formula	case	method	remark	result
H-covered Si(110) with one adatom bound to each topmost Si	etch step (*Si)(*SiH)2SiH + H2O(g) → (*Si)(*SiH)SiH(OH) + *SiH2 (H2O breaking the Si-Si chain bond), cell area 1.25 nm²	RPBE//r²SCAN+rVV10	r2SCAN+rVV10 missed its lab check on barriers	activation energy Ea with respect to the adsorbed reactant state 2.11 eV; energy of the transition state with respect to the infinitely separated reactants 2.16 eV; reverse barrier height 1.36 eV; effective activation energy Ea,eff (greatest rise from any state to any later state) 2.16 eV
hydroxylated (101) face of α-cristobalite (SiO2) bearing 4.9 Q³ silanols per nm²	etch step (*NH)SiF3 + HF(g) + H2O(g) → *NH2 + H2O(g) + SiF4(g) (HF breaking the last Si-N back bond, with H2O as the proton's relay), cell area 1.63 nm²	HSE06-D3(BJ)//r²SCAN+rVV10 with a ωB97M-V cluster correction	r2SCAN+rVV10 missed its lab check on barriers; a lower path may exist	activation energy Ea with respect to the adsorbed reactant state 0.96 eV; energy of the transition state with respect to the infinitely separated reactants -0.27 eV; ΔE‡_rev (from an intermediate) 1.17 eV; overall activation barrier including desorption (largest uphill energy difference from any state to a later one) 0.96 eV
amorphous TiO2 surface bearing 4.1 OH groups per nm²	reaction O-H* + HfCpCl3 → O-Hf(C5H5)Cl2* + HCl (HfCpCl3 = trichloro(cyclopentadienyl)hafnium), surface cell area 1.46 nm²	r²SCAN+rVV10	this method missed its lab check on barriers; one patch of a glass that a learned potential made	reaction barrier from the adsorbed state 0.65 eV; energy of the transition state with respect to the separated reactants -1.17 eV
AlN(10-10) with adsorbed NH2 (one per top Al) and H (one per top N)	reaction N-AlMe(OiPr)* + H → N-Al(OiPr)* + CH4 (ligand's removal by a hydrogen atom; following N-H* + AlMe2(OiPr) → N-AlMe(OiPr)* + CH4; the grafted Al is bonded to one N and one NH2 of the surface), 0.93 nm² supercell	HSE06-D3(BJ)//r²SCAN+rVV10	not checked against measurements	energy barrier measured from the adsorbed state 0.94 eV; ETS − E(separated reactants) 0.82 eV; Ea,rev (from adsorbed products) 2.14 eV
Si0.5Ge0.5(100) 2×1 with a single Cl bonded to each dimer atom	etch step (*Ge)(*GeCl)(*Si)SiCl → the surface without it + SiCl2(g) (SiCl2 leaving, with its neighbour's Cl), 1.22 nm² supercell	RPBE//r²SCAN+rVV10	r2SCAN+rVV10 missed its lab check on barriers; a lower path may exist; for the first to leave a perfect terrace; one random arrangement of the alloy; the products lie above the transition state; the saddle covers only part of the step	kinetic barrier 2.80 eV
(111) face of germanium capped with chlorine atoms	reaction H2(g) + Cl* → H* + HCl(g) (exchange with a surface group; the two bonds swap partners) at a surface Ge atom, 1.25 nm² supercell	RPBE//r²SCAN+rVV10	not checked against measurements	energy barrier measured from the adsorbed state 2.17 eV; ETS − E(separated reactants) 2.18 eV; Ea,rev (from adsorbed products) 1.89 eV
fluorinated α-Al2O3(0001) with 10.2×10¹⁴ F/cm²	ligand transfer F* + TiCl4 → Cl* + TiFCl3, which hands Cl to a top Al atom (originally bonded to 2 O and 2 F), 1.37 nm² supercell	rev-vdW-DF2//r²SCAN+rVV10	r2SCAN+rVV10 missed its lab check on barriers; a higher saddle may lie on the way; a lower path may exist; the starting site has a lower form	energy barrier from the adsorbed state 0.07 eV; ETS − E_separated reactants -0.56 eV; reverse activation barrier relative to the adsorbed products 0.14 eV; maximum energy climb along the path through desorption, from any state to a later one 0.70 eV
monoclinic HfO2(-111) with hydroxyl coverages of 2.3 OH/nm² (terminal) and 2.3 OH/nm² (bridging)	reaction Mo(CO)6 → Mo(CO)5* + CO (neutral ligand's displacement), 1.31 nm² supercell	HSE06-D3(BJ)//r²SCAN+rVV10	not checked against measurements; a more strongly bound state lies off this path; the barrier may be largely the molecule's release from another site	energy barrier measured from the adsorbed state 1.18 eV; overall barrier height, largest energy difference between any state and a later, higher one, counting desorption 1.18 eV